LAK run on Ga3AuLa (I4mm) finished: atomic volume = 21.4 Å³ per atom
DFT-LDA run on ZrNi4Ag (F-43m), -1.2% biaxial strain in the (001) plane finished: density of electronic states g(E) within roughly 0.2 eV on either side of the Fermi level = 0.677 states/eV per atom, E(ε) − E(0) = 3.943 meV/atom, average in-plane normal stress (+ tensile, − compressive) = -4.594 GPa
PET-OMAD-S (machine-learned potential) run on AuV (Cmmm) finished: atomic volume = 14.9 Å³ per atom
CHGNet 0.3.0 (machine-learned potential) run on ordered Sc0.5Al0.5N (R3m), -3% (11-20) biaxial strain, out-of-plane dimension fixed finished: E(ε) − E(0) = 24.26 meV/atom, average in-plane normal stress (+ tensile, − compressive) = -11.44 GPa
OFR2 run on Ag3AuLa2 (Pmm2) finished: computed VBM–CBM gap = 0.00 eV
DFT (PBEsol) run on AcCsSe2 (P63/mmc), biaxially strained by -0.8% in the (11-20) plane finished: lowest optical-branch frequency at the BZ center (negative for an imaginary mode) = 26.78 cm⁻¹, one-third of the trace of the high-frequency dielectric tensor = 5.145, polarization-averaged long-wavelength refractive index = 2.268
HSE06 hybrid DFT run on KClF6 (R-3), +2.25% uniaxial strain along [11-20] finished: computed VBM–CBM gap = 4.41 eV
SevenNet-l3i5 (machine-learned potential) run on ordered K0.5Na0.5MgGe2O5F (C2/m) finished: Voigt–Reuss–Hill shear modulus = 22.00 GPa, Young's modulus E in the Hill approximation = 56.26 GPa, VRH Poisson's ratio = 0.279, longitudinal sound speed in the polycrystalline material = 4.515 km/s, aggregate shear-wave velocity V_S = 2.502 km/s, Debye temperature (elastic) = 343.0 K